Calculated properties

With r²SCAN, we obtain for Hf2ZrNi4As4 (Pm) a stiffness coefficient c44 of 79.7 GPa, a stiffness coefficient c55 of 59.3 GPa, a stiffness coefficient c66 of 78.7 GPa, a stiffness coefficient c15 of -5.3 GPa, a stiffness coefficient c25 of -2.8 GPa and a stiffness coefficient c35 of -11.1 GPa. With r²SCAN+rVV10, we obtain for La8P3S5 (R-3m) a stiffness coefficient c11 of 143 GPa, a stiffness coefficient c12 of 44.4 GPa, a stiffness coefficient c13 of 63.0 GPa, a stiffness coefficient c33 of 121 GPa, a stiffness coefficient c44 of 67.8 GPa and a stiffness coefficient c14 of -26.4 GPa. With r²SCAN, we obtain for LaRhAl11 (C2/m) a stiffness coefficient c11 of 176 GPa, a stiffness coefficient c12 of 62.0 GPa, a stiffness coefficient c13 of 60.6 GPa, a stiffness coefficient c22 of 187 GPa, a stiffness coefficient c23 of 69.9 GPa and a stiffness coefficient c33 of 119 GPa. Calculations on BaRh3Ge2 (P6/mmm) with r²SCAN yield a stiffness coefficient c11 of 212 GPa, a stiffness coefficient c12 of 64.6 GPa, a stiffness coefficient c13 of 108 GPa, a stiffness coefficient c33 of 262 GPa and a stiffness coefficient c44 of 74.8 GPa. Calculations on Ti2CrGe6 (C222) with r²SCAN yield a stiffness coefficient c44 of 85.8 GPa, a stiffness coefficient c55 of 81.8 GPa and a stiffness coefficient c66 of 93.9 GPa. Calculations on In(SeO3)F (P-1) with r²SCAN yield a stiffness coefficient c24 of -0.4 GPa, a stiffness coefficient c25 of 0.0 GPa, a stiffness coefficient c26 of -1.4 GPa, a stiffness coefficient c34 of -15.3 GPa, a stiffness coefficient c35 of -17.2 GPa and a stiffness coefficient c36 of 10.3 GPa. With r²SCAN+U, we obtain for BaGdCo2O5 (P4/mmm) a stiffness coefficient c11 of 253 GPa, a stiffness coefficient c12 of 163 GPa, a stiffness coefficient c13 of 68.2 GPa, a stiffness coefficient c33 of 200 GPa, a stiffness coefficient c44 of 53.2 GPa and a stiffness coefficient c66 of 118 GPa. With r²SCAN, we obtain for CaZn10Al2 (Fmmm) a stiffness coefficient c11 of 132 GPa, a stiffness coefficient c12 of 43.7 GPa, a stiffness coefficient c13 of 50.6 GPa, a stiffness coefficient c22 of 145 GPa, a stiffness coefficient c23 of 59.7 GPa and a stiffness coefficient c33 of 145 GPa. With r²SCAN, we obtain for Ag3(PO4)2 (P-1) a stiffness coefficient c11 of 97.1 GPa, a stiffness coefficient c12 of 53.0 GPa, a stiffness coefficient c13 of 60.0 GPa, a stiffness coefficient c22 of 81.9 GPa, a stiffness coefficient c23 of 44.7 GPa and a stiffness coefficient c33 of 149 GPa. Calculations on AgPdPt2O6 (Cmmm) with r²SCAN yield a stiffness coefficient c11 of 348 GPa, a stiffness coefficient c12 of 168 GPa, a stiffness coefficient c13 of 123 GPa, a stiffness coefficient c22 of 316 GPa, a stiffness coefficient c23 of 158 GPa and a stiffness coefficient c33 of 305 GPa. Calculations on V15Rh (Pm-3m) with r²SCAN yield a stiffness coefficient c11 of 287 GPa, a stiffness coefficient c12 of 131 GPa and a stiffness coefficient c44 of 35.9 GPa. With r²SCAN, we obtain for Ca8Au2In (C2/m) (remark: elastically unstable) a stiffness coefficient c11 of 53.9 GPa, a stiffness coefficient c12 of 20.2 GPa, a stiffness coefficient c13 of 17.4 GPa, a stiffness coefficient c22 of 57.9 GPa, a stiffness coefficient c23 of 15.5 GPa and a stiffness coefficient c33 of 47.1 GPa.